Simulation summary

A (110)-oriented surface of L12 Pt3Ge was studied in DFT-r2SCAN (remark: perhaps lowered by a distortion), where its surface energy γ equals 1.10 J/m2.
A (001)-oriented surface of monoclinic ScZr4Co2Ni3Sn5 (C2) was studied in DFT-r2SCAN, where its surface energy γ equals 1.79 J/m2.
Within DFT-r2SCAN, a (10-2)-oriented surface of monoclinic lutetium orthosilicate (Lu2SiO5) (P21/c) is found to have a surface energy γ of 0.87 J/m2.
Within DFT-r2SCAN, the (110) surface of Sc2ON (P4/mmm) is found to have a surface energy γ of 1.30 J/m2.
Within r2SCAN+rVV10, the (110) surface of Na2(NH3)H2 (Cm) is found to have a surface energy γ of 0.24 J/m2.
Within DFT-r2SCAN, a (10-11)-oriented surface of rhombohedral La4HfIr3O14 (R-3m) is found to have a surface energy γ of 1.12 J/m2.
Within DFT-r2SCAN, a (110)-oriented surface of orthorhombic Ru3Al2Si (Cmmm) is found to have a surface energy γ of 2.59 J/m2.
The (111) surface of Nb2B3 (Cmcm) was studied in DFT-r2SCAN, where its surface energy γ equals 2.69 J/m2.